orthorhombic TiCoP (0 0 1) [Pnma, No. 62], 6.8 Å thick film | HISS (remark: doubtful: it includes the strain energy of another functional's geometry) | γ_surf 3.1 J m-2
tetragonal ordered LaP0.2Sb0.8 (0 0 1) [I4/mmm, No. 139], 15.9 Å thick film | LDA (remark: doubtful: it includes the strain energy of another functional's geometry) | γ_surf 0.6 J m-2